Simulation summary

Task: estimate the r2SCAN on r2SCAN+rVV10 geometries result for a surface Ga atom (bonded to 3 N, and to Cl of the adsorbate; level with the adsorbate-free surface's top heavy atom) beside reacted SiH2Cl2 (split into ClH2Si (on Ga and N) and Cl (on Ga)) on clean GaN(10-10) surface (coverage = 1.01/nm2) (remark: other products may be lower).
Answer: Bader atomic charge q(Ga) in the electronic ground state 1.63 e and final-state partial charge on Ga from Bader analysis, including the charge of the core hole 1.94 e